Crystal & Case & Theory & Remark & Result \\
\hline
hexagonal wurtzite ZnO & (0001) thin film under -1% biaxial strain & DFT-PBEsol & not checked against measurements & low-frequency dielectric constant for E ⊥ c, clamped cell 9.86; static dielectric constant along c at fixed strain 10.65 \\
amorphous Si3N4 with surface densities of 4.3 NH2 and 4.3 NH per nm² & reaction [C2H3O2]* + Mo(NtBu)2(NMe2)2 → NMe2* + [C2H3O2]Mo(NtBu)2(NMe2) (Mo(NtBu)2(NMe2)2 = bis(tert-butylimido)bis(dimethylamido)molybdenum) at a full inhibitor layer of acetic acid (bound by AcOH + NH2* → C2H3O2* + NH3; 4.3 per nm²), less one molecule per cell,, simulation cell cross-section 1.16 nm² & rev-vdW-DF2//r2SCAN+rVV10 & not checked against measurements; its edge-sharing tetrahedra may be unusually reactive; one patch of a glass that a learned potential made; the slab has a lower form & energy of the adsorbed products relative to the separated reactants -0.92 eV; energy of the separated products relative to the separated reactants -0.31 eV \\